- monoclinic ZrO2 (space group P21/c), Ge on Zr's site next to Ta on Zr's site, charge 0, spin 1/2, about C1 symmetry, nucleus: Zr with 7 O at 2.05 to 2.28 Å, 3.65 Å from the atom with the most spin: HSE06 (remark: hardly checked against measurements for such a metal; this charge is never the stable one; the isotropic part lacks core polarization) ⁹¹Zr dipolar hyperfine term T (A∥ = a_iso + 2T) -1.42 MHz
- 3C-silicon carbide (space group F-43m, #216), Au replacing Si, 3C polytype, charge +2, spin 1/2, about C3v symmetry, nucleus: Si with 4 C at 1.88 to 1.89 Å, 3.43 Å from the atom with the most spin, mean of 3 alike: PBEsol on HSE06 geometries integrated spin magnetization in the atom's Voronoi volume 0.000 electrons